DFT results

r2SCAN+rVV10 gives monoclinic Rb2KPaSe4 [P2/m] an energy above the convex hull of 27 meV atom⁻¹, a cohesive energy per atom of 4.10 eV atom⁻¹, a calculated density of 4.71 g cm⁻³ and a ΔHf (incl. SOC) of -1.578 eV atom⁻¹.
r2SCAN predicts that monoclinic Ta3W [P2/m] has a shortest Ta–W bond length of 2.80 Å.